{"compound": "Hf3ZrO8", "space_group": "Amm2", "method": "GGA-PBEsol", "volume [Å³ per atom]": 10.9}
{"compound": "TaWS₂Se₂", "space_group": "P3m1, #156", "system": "-3% biaxial strain in the (0001) plane", "method": "GGA-PBE", "density of states within about 0.2 eV of the Fermi level [states/eV per atom]": 0.453}
{"compound": "TiWS₃Se", "space_group": "P3m1, #156", "system": "+1.5% biaxial strain in the (0001) plane, other dimensions held", "method": "LDA", "remark": "doubtful", "density of states within about 0.2 eV of the Fermi level [states/eV per atom]": 0.291}
{"compound": "MgP2ZrS6", "system": "sheet, on the lattice of MgP2TiS6", "method": "HSEsol", "calculated band gap [eV]": 0.00}
{"compound": "BaSrTiSnO₆", "space_group": "I4̄, #82", "method": "MACE-MPA-0+D3(BJ) (machine-learned potential)", "energy of formation [eV per atom]": -2.91}
{"compound": "Mo₂SSeTe₂", "space_group": "P3m1, #156", "system": "-2% biaxial strain in the (0001) plane", "method": "rev-vdW-DF2", "volume [Å³ per atom]": 21.5}
{"compound": "HfTiO4", "space_group": "Pc", "method": "mBJ", "remark": "doubtful", "hole mass (harmonic mean over directions) [m_e]": 3.175}
{"compound": "WMoO₆", "space_group": "Fm3̄m, #225", "system": "-0.5% uniaxial strain along [111]", "method": "PET-OMat-S (machine-learned potential)", "energy relative to the unstrained cell [meV/atom]": 0.190, "uniaxial stress, positive in tension [GPa]": -0.884}